Computed values

MACE-MPA-0 (machine-learned potential) predicts that β-iron sesquioxide has a v_L (polycrystal) of 7.316 km s⁻¹, a transverse wave speed c_T in a polycrystalline solid of 3.733 km s⁻¹ and an elastic Debye temperature θ_D of 555.9 K. As measured, Fe2O3 (R-3c) has a longitudinal speed of sound of 7.91 km/s (298 K) and a Debye temperature of 660 K (calorimetric, low-temperature limit). As measured, Fe2O3 (hematite, R-3c) has a transverse speed of sound of 4320 m/s, or 4.32 km/s (isotropic average, natural mineral).

GGA-PBEsol predicts that CoFe2Se4 [C2/m] has a v_L (polycrystal) of 4.736 km s⁻¹, a transverse wave speed c_T in a polycrystalline solid of 2.712 km s⁻¹ and an elastic Debye temperature θ_D of 361.5 K.